Simulation summary

Q: What does r2SCAN give for an ordered alloy formed by replacing 1 out of every 16 Si atoms with Pb in Si (space group #227) (neutral Si15Pb cell of symmetry F-43m)?
A: The mean a-axis lattice parameter in terms of the host cell is 5.526 Å and the volume difference from the pure host crystal per lead atom is 15.6 Å³.